First-principles data

| compound | symmetry | method | result |
|---|---|---|---|
| V2RhPtH | P4/mmm | DFT-r2SCAN | average atomic basin volume of vanadium from Bader analysis 9.5 Å3; average atomic basin volume of rhodium from Bader analysis 15.2 Å3; average atomic basin volume of platinum from Bader analysis 19.6 Å3; average atomic basin volume of hydrogen from Bader analysis 3.3 Å3 |
| Hg(HF2)2 | Fddd | DFT-r2SCAN | average atomic basin volume of mercury from Bader analysis 16.6 Å3; average atomic basin volume of hydrogen from Bader analysis 0.9 Å3; average atomic basin volume of fluorine from Bader analysis 14.5 Å3 |